Simulation summary

sodium indium tin bromide NaInSn2Br6 (P1, triclinic)
functional: r²SCAN+rVV10
average Bader charge of Na: 0.88 e
average Bader charge of In: 0.75 e
average Bader charge of Sn: 1.15 e
average Bader charge of Br: -0.66 e

Ir-Zn compound Ir2Zn (P-3m1, trigonal)
functional: r²SCAN
average Bader charge of Ir: -0.24 e
average Bader charge of Zn: 0.48 e

La-Pd-Pt compound La4PdPt2 (C2/m, monoclinic)
functional: r²SCAN
average Bader charge of La: 1.23 e
average Bader charge of Pd: -1.31 e
average Bader charge of Pt: -1.80 e

Ta2Co3P (P63/mmc)
functional: r²SCAN
average Bader charge of Ta: 1.13 e
average Bader charge of Co: -0.45 e
average Bader charge of P: -0.91 e

CsCmMo2O8 (Pccm, orthorhombic)
functional: r²SCAN
average Bader charge of Cs: 0.92 e
mean net Bader charge per curium atom: 2.25 e
average Bader charge of Mo: 2.73 e
average Bader charge of O: -1.08 e

C5H6CdCl3N3O2 (C2/c)
functional: r²SCAN+rVV10
average Bader charge of Cd: 1.21 e
average Bader charge of C: 0.42 e
average Bader charge of O: -0.49 e
average Bader charge of N: -0.77 e
average Bader charge of H: 0.33 e
average Bader charge of Cl: -0.67 e

C12H9NO3 (P-1, triclinic)
functional: r²SCAN+rVV10
average Bader charge of C: 0.04 e
average Bader charge of H: 0.14 e
average Bader charge of O: -0.72 e
average Bader charge of N: 0.37 e

LaIr2Al5 (Immm)
functional: r²SCAN
average Bader charge of La: 1.56 e
average Bader charge of Ir: -4.59 e
average Bader charge of Al: 1.52 e

cesium cerium selenide Cs2Ce2Se5 (Cmce, orthorhombic)
functional: r²SCAN+rVV10
average Bader charge of Cs: 0.77 e
average Bader charge of Ce: 1.83 e
average Bader charge of Se: -1.04 e

Co2Sn3S3 (R-3)
functional: r²SCAN
average Bader charge of Co: 0.10 e
average Bader charge of Sn: 0.78 e
average Bader charge of S: -0.85 e

Sc6Ge2SeS3 (C2/m)
functional: r²SCAN
average Bader charge of Sc: 1.63 e
average Bader charge of Ge: -1.87 e
average Bader charge of Se: -1.44 e
average Bader charge of S: -1.54 e

Sc2NbC2 (R-3m)
functional: r²SCAN
average Bader charge of Sc: 1.18 e
average Bader charge of Nb: 1.86 e
average Bader charge of C: -2.05 e